Calculated properties

* thallium iron aluminum fluoride TlFeAlF6 (#5): r²SCAN+U shifted to the HSE06 gap static index of refraction (electronic only) 1.53, electronic dielectric constant 2.33, 589 nm refractive index 1.54, static electronic birefringence 0.004, birefringence at a wavelength of 589 nm 0.003, Abbe number 45
* niobium cobalt phosphide Nb2Co12P7 (#174): DFT (r2SCAN) N_4d(EF) of Nb in states/(eV·Nb atom) 0.74, N_3d(EF) of Co in states/(eV·Co atom) 0.45, N_3p(EF) of P in states/(eV·P atom) 0.094
* LiSrB9O15 (#161): DFT (r2SCAN) elastic constant C11 64.3 GPa, elastic constant C12 21.2 GPa, elastic constant C13 33.0 GPa, elastic constant C33 98.1 GPa, elastic constant C44 28.0 GPa, elastic constant C14 13.8 GPa
* palladium tin telluride Pd8Sn2Te (#139): DFT (r2SCAN) computed Eg (with SOC) 0.00 eV